* tetragonal Rb2IrBr5 (rubidium iridium bromide) (P4/mmm, #123), with the lattice vectors of Cs2IrBr5: GGA-PBEsol theoretical VBM–CBM gap 0.0 eV
* monoclinic Ba3Sc2Bi4 intermetallic (C2/m, #12), +1.5% (100) biaxial strain: r2SCANh theoretical lowest direct bandgap 1.161 eV